## Ni8Al (space group I4/mmm)
MGGAC results
near-Fermi-level density of states (DOS, window half-width ≈ 0.2 eV): 0.817 states/eV per atom
spin polarisation of the electronic states near the Fermi level: -59.19 %
largest local spin magnetic moment μ_spin: 0.588 μ_B

## Sr2OsBiO6 (space group No. 148)
DFT-PBEsol results
near-Fermi-level density of states (DOS, window half-width ≈ 0.2 eV): 0.140 states/eV per atom
spin polarisation of the electronic states near the Fermi level: 33.72 %
largest local spin magnetic moment μ_spin: 1.956 μ_B

## BaVAsO6 (space group No. 149)
PBEsol+DMFT results
calculated E_gap: 2.10 eV

## ethenetetracarbonitrile (space group No. 221)
MACE-MPA-0+D3(BJ) (machine-learned potential) results
formation energy from the elements: 0.25 eV per atom